Computed values

At the transition-state theory on rev-vdW-DF2//r2SCAN+rVV10 level, the reaction [C6H6N]* + Ir(MeCp)(chd) → MeCp* + [C6H6N]Ir(chd) (Ir(MeCp)(chd) = (1,3-cyclohexadiene)(methylcyclopentadienyl)iridium) at a full inhibitor layer of aniline (bound by aniline → C6H6N* + ½ H2; 5.4 per nm²) on bare (111) face of copper (1.48 nm² cell, gas at 10 Pa) (remark: not checked against measurements; a surface atom is drawn up, over an unknown barrier; an inhibitor lifts off the surface, over an unknown barrier; from a constrained structure, not a true saddle; with estimated vibrations) shows a log10(k/s⁻¹) from the adsorbed state at 250 °C of -17.1.

According to transition-state theory on optB88-vdW//r2SCAN+rVV10, the reaction [C4H9S]* + Mo(C6H6)2 → [C4H9S]Mo(C6H6)* + C6H6 at a full inhibitor layer of butanethiol (bound by BuSH → C4H9S* + ½ H2; 6.1 per nm²), less one molecule per cell, on bare (110) face of tungsten (1.48 nm² cell, gas at 10 Pa) (remark: not checked against measurements; from a constrained structure, not a true saddle; the reference layer relaxed to a lower form; the top is only an upper limit; the top may be a constrained point on the way into the layer; with estimated vibrations) has a log10(k/s⁻¹) from the adsorbed state at 250 °C of -24.2.

At the transition-state theory on optB88-vdW//r2SCAN+rVV10 level, the reaction O-H* + GaCl3 → O-GaCl2* + HCl at a full inhibitor layer of aniline (bound by aniline + OH* → C6H6N* + H2O; 4.5 per nm²) on amorphous Al2O3 with 7.2 OH per nm² (1.11 nm² cell, gas at 10 Pa) (remark: not checked against measurements; from a constrained structure, not a true saddle; one patch of a glass that a learned potential made; the slab has a lower form; the top may be a constrained point on the way into the layer; with estimated vibrations) shows a log10(k/s⁻¹) from the adsorbed state at 250 °C of -2.6, a base-10 logarithm of the reverse rate coefficient in s⁻¹ at 250 °C of 2.2 and a log10 of the reaction probability per impingement at T = 250 °C of -16.4.

According to transition-state theory on HSE06-D3(BJ)//r2SCAN+rVV10, the reaction Hf(NMe2)4 → HfC8H24N4(H)* (in which the surface's O-H bond parts, with what it took from the surface in brackets; Hf(NMe2)4 = tetrakis(dimethylamido)hafnium) on amine-functionalized monoclinic HfO2(001) bearing 3.8 bridging NH2 and 3.8 bridging OH groups per square nanometer (1.06 nm² cell, gas at 10 Pa) (remark: r2SCAN+rVV10 missed its lab check on sticking probabilities; crowded by its periodic images; the slab has a lower form; with estimated vibrations) has a log10(k/s⁻¹) from the adsorbed state at 250 °C of 10.7.

According to transition-state theory on rev-vdW-DF2//r2SCAN+rVV10, the reaction CCTBA → Co2(CO)6* + C6H10* (CCTBA = dicobalt hexacarbonyl tert-butylacetylene) at a full inhibitor layer of butanethiol (bound by BuSH → C4H9S* + ½ H2; 5.6 per nm²) on bare TiN(100) (1.78 nm² cell, gas at 10 Pa) (remark: not checked against measurements; a structure isn't fully relaxed; a surface atom is drawn up, over an unknown barrier; from a constrained structure, not a true saddle; its electronic state is in doubt; the reference layer relaxed to a lower form; with estimated vibrations) has a log10(k/s⁻¹) from the adsorbed state at 250 °C of -54.1.

According to transition-state theory on rev-vdW-DF2//r2SCAN+rVV10, the reaction Hf(MeCp)2Me(OMe) → Hf(MeCp)2Me* + OMe* (Hf(MeCp)2Me(OMe) = methoxo(methyl)bis(methylcyclopentadienyl)hafnium) on Ru(0001)-(2×2)-O (0.25 ML, hcp sites) (1.01 nm² cell, gas at 10 Pa) (remark: this method missed its lab check on sticking probabilities; a lower path may exist; crowded by its periodic images; with estimated vibrations) has a log10(k/s⁻¹) from the adsorbed state at 250 °C of 7.4.

At the transition-state theory on optB88-vdW//r2SCAN+rVV10 level, the reaction O-H* + Ru(acac)3 → O-Ru(acac)2* + Hacac (Ru(acac)3 = tris(acetylacetonato)ruthenium) at a full inhibitor layer of (dimethylamino)trimethylsilane (bound by SiMe3(NMe2) + H* → SiC3H9* + C2H7N; 2.8 per nm²), less one molecule per cell, on a-SiO2 with an OH site density of 4.1 sites/nm² (1.45 nm² cell, gas at 10 Pa) (remark: not checked against measurements; crowded by its periodic images; from a constrained structure, not a true saddle; one patch of a glass that a learned potential made; the slab has a lower form; the top may be a constrained point on the way into the layer; with estimated vibrations) shows a log10(k/s⁻¹) from the adsorbed state at 250 °C of -5.5.

According to transition-state theory on optB88-vdW//r2SCAN+rVV10, the reaction O-[C6H11]* + HfCl4 → O-HfCl3* + [C6H11]Cl at a full inhibitor layer of 3-hexyne (bound by hexyne + H* → C6H11*; 2.7 per nm²) on amorphous WO3 surface bearing 4.1 OH groups per square nanometer, a model of the native oxide on W metal (1.46 nm² cell, gas at 10 Pa) (remark: not checked against measurements; from a constrained structure, not a true saddle; one patch of a glass that a learned potential made; with estimated vibrations) has a log10(k/s⁻¹) from the adsorbed state at 250 °C of -4.4.

At the transition-state theory on rev-vdW-DF2//r2SCAN+rVV10 level, the reaction MoO2Cl2 → MoOCl2* + O* on pristine NiSi(010) in the Pnma setting, where b is the smallest lattice parameter (1.13 nm² cell, gas at 10 Pa) (remark: this method missed its lab check on sticking probabilities; a structure isn't fully relaxed; includes a rearrangement of the surface; other bonds change too; the adsorbed molecule has a nearly broken bond; the slab has a lower form) shows a log10(k/s⁻¹) from the adsorbed state at 250 °C of -1.6.

According to transition-state theory on rev-vdW-DF2//r2SCAN+rVV10, the reaction MoCl5 → MoCl4* + Cl* at a full inhibitor layer of (dimethylamino)trimethylsilane (bound by SiMe3(NMe2) + H* → SiC3H9* + C2H7N; 2.7 per nm²) on a-MoO3 with 4.1 OH/nm² (Mo native oxide model) (1.46 nm² cell, gas at 10 Pa) (remark: not checked against measurements; from a constrained structure, not a true saddle; may be too low, as electrons probably enter the slab's coarsely sampled conduction band; one patch of a glass that a learned potential made; with estimated vibrations) has a log10(k/s⁻¹) from the adsorbed state at 400 °C of 5.6.

According to transition-state theory on optB88-vdW//r2SCAN+rVV10, the reaction O-H* + MoCl5 → O-MoCl4* + HCl on hydroxylated (0001) surface of wurtzite ZnO with 5.6 bridging OH groups per nm² (1.08 nm² cell, gas at 10 Pa) (remark: r2SCAN+rVV10 missed its lab check on sticking probabilities; a higher saddle may lie on the way; includes a rearrangement of the surface; the polar slab has an unscreened field; the saddle may be that of another motion; with estimated vibrations) has a log10(k/s⁻¹) from the adsorbed state at 250 °C of -1.4.

According to transition-state theory on rev-vdW-DF2//r2SCAN+rVV10, the reaction MoH2(C5H5)* + H2 → MoH3* + CpH on amorphous Si3N4 with 4.3 NH2 and 4.3 NH per nm², carrying the product of N-H* + MoCp2H2 → N-MoH2(C5H5)* + CpH (1.16 nm² cell, gas at 10 Pa) (remark: not checked against measurements; a lower path may exist; includes a rearrangement of the surface; its edge-sharing tetrahedra may be unusually reactive; one patch of a glass that a learned potential made; the slab has a lower form; with estimated vibrations) has a log10(k/s⁻¹) from the adsorbed state at 250 °C of 8.1.